First-principles data

formula  case  theory  remark  result
O vacancy with added N near the amorphous SiO2/amorphous InGaZnO4 interface (model 2)  1.2 Å into the amorphous InGaZnO4 from interface 1  r2SCAN  one site in one model; the glass itself may hold the carrier; an unsure charge correction; the same calculation in HSE06 missed its lab check  (+3/+1) charge transition level above the a-InGaZnO4 VBM 0.18 eV
near-interfacial V_O defect with one H atom added, a-Al2O3 on a-InGaZnO4  1.2 Å into the amorphous Al2O3 from interface 1  TASK  one site in one model; a metastable level in HSE06; the passivant doesn't stay bonded at the defect; includes a wider rearrangement of the stack; the same calculation in HSE06 missed its lab check  (+2/+1) charge transition level above the a-InGaZnO4 VBM 1.18 eV